## AgCuSn in I4/mmm, tetragonal, (100)-oriented surface, film thickness 4.1 Å
r2SCAN meta-GGA results
remark: doubtful: it includes the strain energy of another functional's geometry
specific surface energy: 0.80 J/m^2